Crystal	Symmetry	System	Method	Remark	Result
Tb6ThSe8	C2/m	(001)-oriented surface	DFT (r2SCAN)	-	adsorption energy of H by r2SCAN -0.38 eV
Li2VB4	R-3m	(0001) surface, slab: large	DFT (r2SCAN)	-	adsorption energy of H by r2SCAN -0.33 eV; adsorption energy of CH3 by r2SCAN 0.39 eV; adsorption energy of H less that of CH3 by r2SCAN -0.72 eV
Tl4In2Cr3HfTi2Se16	C2	(100)-oriented surface	DFT (r2SCAN)	-	adsorption energy of H by r2SCAN -0.06 eV; adsorption energy of OH by r2SCAN 0.78 eV; adsorption energy of H less that of OH by r2SCAN -0.84 eV
Ni2GeSi	P2_1/m	slab: large	DFT (r2SCAN)	−0.24 eV on another face	adsorption energy of H by r2SCAN -0.61 eV
PtBe	P4/mmm	(101)-oriented surface, slab: large	DFT (r2SCAN)	-	adsorption energy of H by r2SCAN -0.46 eV; adsorption energy of S by r2SCAN -1.61 eV; adsorption energy of H less that of S by r2SCAN 1.15 eV
TbTaC2	R-3m	(10-14)-oriented surface	DFT (r2SCAN)	-	adsorption energy of H by r2SCAN -0.93 eV; adsorption energy of Cl by r2SCAN -1.72 eV; adsorption energy of H less that of Cl by r2SCAN 0.79 eV
Ni12Zn9Sn2Ge	Pmmm	(001)-oriented surface	DFT (r2SCAN)	-	adsorption energy of H by r2SCAN -0.60 eV; adsorption energy of O by r2SCAN 0.33 eV; adsorption energy of H less that of O by r2SCAN -0.92 eV
Li12Ag12Cu10Se3I32	P2	(001)-oriented surface	DFT (r2SCAN)	-	adsorption energy of H by r2SCAN 1.02 eV; adsorption energy of CO by r2SCAN -0.94 eV; adsorption energy of H less that of CO by r2SCAN 1.95 eV
Sc2Mg3Si3	P6_3/mcm	(10-12)-oriented surface, slab: large	DFT (r2SCAN)	-	adsorption energy of H by r2SCAN -0.57 eV; adsorption energy of N by r2SCAN -2.00 eV; adsorption energy of H less that of N by r2SCAN 1.42 eV
NbIr3Au2	P-3m1	(0001) surface, slab: large	DFT (r2SCAN)	-	adsorption energy of H by r2SCAN 0.23 eV
Ni9Pd2B10	Pm-3m	(100)-oriented surface	DFT (r2SCAN)	-	adsorption energy of H by r2SCAN -0.55 eV; adsorption energy of S by r2SCAN -2.47 eV; adsorption energy of H less that of S by r2SCAN 1.93 eV
LaMnSi	P4/nmm	(001)-oriented surface, slab: large	DFT (r2SCAN)	-	adsorption energy of H by r2SCAN -0.48 eV; adsorption energy of N by r2SCAN -1.62 eV; adsorption energy of H less that of N by r2SCAN 1.14 eV
CaMoB4	Pbam	(110)-oriented surface, slab: large	DFT (r2SCAN)	-	adsorption energy of H by r2SCAN -1.70 eV; adsorption energy of N by r2SCAN -1.29 eV; adsorption energy of H less that of N by r2SCAN -0.41 eV
CuGeAsTe	Pmn2_1	(010)-oriented surface, slab: large	DFT (r2SCAN)	-	adsorption energy of H by r2SCAN 0.68 eV
PdBi3	Im-3	(100)-oriented surface, slab: large	DFT (r2SCAN)	-	adsorption energy of H by r2SCAN 0.21 eV; adsorption energy of CO by r2SCAN -0.67 eV; adsorption energy of H less that of CO by r2SCAN 0.89 eV
La2Cu3O2	P-3m1	(0001) surface, slab: large	DFT (r2SCAN)	-	adsorption energy of H by r2SCAN -0.64 eV; adsorption energy of CH3 by r2SCAN 0.16 eV; adsorption energy of H less that of CH3 by r2SCAN -0.80 eV